Simulation summary

At the DD-RSH-CAM level, a barium substitutional on tantalum in B-tantalum pentoxide (space group C2/c, monoclinic) (remark: this charge state isn't settled) shows a distance from the Ba atom to its nearest neighbour, O (charge +1) of 2.46 Å, a displacement of the Ba atom from the lattice site (charge +1) of 0.97 Å, a distance from the Ba atom to its nearest neighbour, O (charge 0) of 2.41 Å, a displacement of the Ba atom from the lattice site (charge 0) of 0.97 Å, a distance from the Ba atom to its nearest neighbour, O (charge -3) of 2.37 Å and a displacement of the Ba atom from the lattice site (charge -3) of 0.52 Å. At the DD-RSH-CAM level, Ba on In's site in bixbyite In2O3 (space group Ia-3) (on the 8a site with 6 O neighbours at a mean 2.18 Å) shows a distance from the Ba atom to its nearest neighbour, O (charge -1) of 2.51 Å and a displacement of the Ba atom from the lattice site (charge -1) of 0.24 Å. According to r²SCAN, Ba on Si's site in alpha-quartz SiO2 (space group P3221) (remark: this charge state isn't settled) has a distance from the Ba atom to its nearest neighbour, O (charge -2) of 2.36 Å and a displacement of the Ba atom from the lattice site (charge -2) of 0.94 Å.